According to DD-PBE0 on HSE06 geometries, Fe on Al's site in α-Al2O3 (R-3c) (charge 0, spin 5/2, about C3 symmetry, nucleus: Al with 6 O at 1.84 to 1.97 Å, 3.22 Å from the atom with the most spin, mean of 3 alike) (remark: the isotropic part lacks core polarization) has an isotropic ²⁷Al hyperfine coupling a of 0.76 MHz and an axial ²⁷Al hyperfine coupling b (A∥ = a + 2b) of 0.63 MHz. At the PBEsol on HSE06 geometries level, N on Al's site in wurtzite AlN (P63mc) (charge -2, spin 1, about Cs symmetry, nucleus: Al with 4 N at 1.88 to 1.89 Å, 4.47 Å from the atom with the most spin, mean of 2 alike) (remark: the isotropic part lacks core polarization) shows an isotropic ²⁷Al hyperfine coupling a of 3.33 MHz and an axial ²⁷Al hyperfine coupling b (A∥ = a + 2b) of 0.40 MHz.